Computed values

Ir2NiAgAl4 [Cmmm, #65] / r2SCAN / volume per atom 13.6 Å^3/atom